Computed values

We ran DFT (PBEsol) on S on O's site next to a vacancy of O in cubic Y2O3 [Ia-3] (in the lowest form on its migration path) (remark: a rival form or path lies close; not checked against measurements) and found that its relaxation volume of the defect with charge +2, electron chemical potential at the VBM is 10.4 Å³ and its relaxation volume ΔV_rel of the +2 charge state, Fermi energy at the conduction band edge is 18.6 Å³.
When interstitial oxygen just below the ruthenium (10-11) surface (O areal density 1.5 nm⁻², energetically preferred site in the top 2.15 Å of the solid) is calculated with RPBE on rescaled rev-vdW-DF2 geometries (remark: the same calculation in rev-vdW-DF2 missed its lab check on pure metals), the absorption energy E_abs (O from gaseous H2O minus H2, negative values exothermic) is 2.93 eV and the relative energy (on-surface oxygen taken as zero) is 3.22 eV.
When an O atom (bonded to 3 Ga; 2.79 Å from the defect) at an O vacancy holding one H (charge +1; as H on metal; the missing O was bonded to 3 Ga; nearest metals Ga at 1.9 Å, Ga at 2.0 Å, Ga at 2.1 Å, Ga at 3.0 Å and Ga at 3.5 Å) in amorphous GaZnO_x (Ga/Zn = 5/1) is calculated with DFT (r2SCAN) (remark: such values missed their lab check; a learned potential made the glass), the ¹⁷O NMR quadrupolar coupling parameter C_Q is 5.43 MHz and the η_Q is 0.34.
When the gas-phase dissociative electron attachment e⁻ + Hf(NiPr2)(OMe)3 → Hf(NiPr2)(OMe)2 + OCH3⁻ is calculated with B2GP-PLYP-D3(BJ)//ωB97X-D3(BJ) (remark: not checked against measurements), the thermochemical onset at 0 K is 3.73 eV.
When polar α-In2Se3-type monolayer In2S3 carrying a GaSe-type AlTe monolayer on top (GaSe-type AlTe on the fourfold side of the polar layer, 1×1 on 1×1, polar layer strained, dipole pointing toward it) is calculated with rev-vdW-DF2 (remark: not checked against measurements), the calculated band gap is 0.78 eV.
When the half-reaction [Sn(C2O4)(OH)3(H2O)]⁻(aq) + 2 H⁺(aq) + 2 e⁻ → [Sn(C2O4)(OH)]⁻(aq) + 3 H2O (ligand, in any protonation state: oxalate) is calculated with DLPNO-CCSD(T)/CBS//B3LYP-D4 plus ωB97M-V/SMD solvation with no outer waters (remark: the same calculation in ωB97M-V/SMD missed its lab check; the method's mean absolute error on like measurements is 0.29 V), the E°_red (vs. SHE) is 0.27 V.
We ran PBEsol (partly with r²SCAN force constants) + T-matrix and Boltzmann transport on the point defect Pt_i in 3C-carborundum [F-43m] (defects of charge +2, ignoring scattering from mobile carriers) (remark: the same calculation in r2SCAN missed its lab check on dopants that give free carriers; the defect's scattering is probably a little low; may not be converged in the phonon mesh; from a small supercell, whose images affect the defect strongly) and found that its concentration of defects at which the phonon thermal conductivity at room temperature falls by 10% is 1.5e+18 per cm³ and its concentration of defects at which the phonon thermal conductivity at room temperature falls by 50% is 2.3e+19 per cm³.
When the aqueous first transition state for F⁻ cleavage of the Si-N linkage in Si(NH2)3-NH2, a cluster representing silicon nitride (1 further explicit water, etchant at 1 mol/L, associative path; at this point: Si-F forms) is calculated with ωB97M-V/SMD//B3LYP-D4, the WBI(Si–N_leaving) is 0.76, the central Si atomic charge (IAO) is 1.72 e, the intrinsic atomic orbital (IAO) charge of the departing nitrogen is -1.06 e and the WBI(Si–F, forming) is 0.19.
We ran hybrid DFT (HSE06) on N on O's site next to Sc on Zr's site in monoclinic ZrO2 [P21/c] (charge -1, spin 1/2, on the O site with 4 Zr at a mean 2.21 Å, about C1 symmetry, nucleus: Zr with 6 O at 2.09 to 2.25 Å and 1 N at 2.21 Å, 2.21 Å from the atom with the most spin) (remark: this charge is never the stable one; the sign means little, as η is near 1) and found that its e²qQ/h (⁹¹Zr) is -24.7 MHz and its quadrupolar asymmetry parameter η_Q is 0.99.
When a neutral Si atom on Sb's site in GaSb(110) surface without adsorbates (in-plane supercell area 1.58 nm²) is calculated with HSE06-D3(BJ)//r²SCAN+rVV10 (remark: r2SCAN+rVV10 missed its lab check; its electronic state is in doubt), the surface segregation energy from the 6th atomic layer, negative if favorable is 0.17 eV, the ΔE_seg(L6→L2), negative for favourable segregation is -0.03 eV, the ΔE_seg from layer 6 to layer 3, negative when the atom prefers layer 3 is 0.04 eV and the ΔE(6→4), negative when favorable is -0.03 eV.
We ran DFT (r2SCAN) on Pd_i diffusion in Si2N2O (disilicon dinitride oxide) [Cmc21] (path: the lowest for long-range travel along one line, charge +1) (remark: a rival form or path lies close; the supercell may bias an open shell's anisotropy; not checked against measurements) and found that its dE_m/dε for in-plane biaxial strain, (001) plane (ε > 0 in tension) is -83 meV/% and its change in migration barrier per unit tensile strain, uniaxial stress along [100] is -3 meV/%.
We ran HSE06 on r²SCAN geometries on a Ga atom (bonded to 5 O; 3.89 Å from the defect) at an O vacancy (charge 0; the missing O was bonded to 1 In and 2 Ga; nearest metals Ga at 1.6 Å, In at 1.7 Å, Ga at 1.9 Å, Ga at 3.0 Å and Ga at 3.4 Å) in amorphous InGaO_x (In/Ga = 1/2) (remark: such values missed their lab check; a learned potential made the glass; the sign means little, as η is near 1) and found that its quadrupole interaction constant C_Q of the ⁷¹Ga nucleus is -10.1 MHz.
We ran PBEsol on rescaled r²SCAN geometries on cleavage through a sheet of interstitial N in the (111) plane of Si (elemental silicon) [Fd-3m] (1.95 N atoms/nm² (1 per 4 primitive surface cells), charge-neutral supercell, cleaved between atomic layers 2.36 Å apart) (remark: not checked against measurements; may be of another magnetic state; may depend on the slab's thickness; less certain, as the guest may lift the face's reconstruction) and found that its E_seg per N atom (bulk → relaxed cleavage surface, negative values weaken cohesion) is -1.78 eV and its relative change in relaxed work of separation with respect to the pure crystal is -19.6 %.
We ran PBEsol on r²SCAN geometries on vanadium diffusing by the vacancy mechanism in titanium aluminum nitride Ti2AlN [P63/mmc] (substituting for Al, as a complex with a vacant Al site) (remark: the same calculation in r2SCAN missed its lab check; an upper bound; diffusion in real samples may be far faster) and found that its Q with thermal equilibrium vacancies (relative to bulk Al) is 4.10 eV.
We ran r²SCAN with a full core hole on an O atom (neighbours Zn at 1.90 Å (which has 4 O), Zn at 1.95 Å (4 O), In at 2.09 Å (5 O), Zn at 2.09 Å (5 O); 3.29 Å from the defect) at an O vacancy (charge 0; the missing O was bonded to 1 In, 1 Ga and 1 Zn; nearest metals Ga at 1.6 Å, In at 2.4 Å, Zn at 2.5 Å, Zn at 2.8 Å and In at 3.0 Å) in a-InGaZnO4 (cooling rate 270 K/ps) (remark: such values missed their lab check; a learned potential made the glass; it may ionize in a larger cell) and found that its chemical shift of the O K absorption edge onset vs. the same atom with the defect absent is -0.43 eV and its centre-of-gravity shift of the O K-edge absorption spectrum with respect to the same atom in the defect-free cell is 0.10 eV.
We ran LAK on r²SCAN geometries on an O atom (bonded to 4 Zn; 2.92 Å from the defect) at an O vacancy (charge +2; the missing O was bonded to 1 Ga and 2 Zn; nearest metals Zn at 2.2 Å, Zn at 2.3 Å, Ga at 2.7 Å, Ga at 3.1 Å and Zn at 3.3 Å) in amorphous GaZnO_x (Ga/Zn = 1/5) (remark: such values missed their lab check; a learned potential made the glass; includes a lasting rearrangement of the glass) and found that its ¹⁷O NMR quadrupolar coupling parameter C_Q is 4.25 MHz.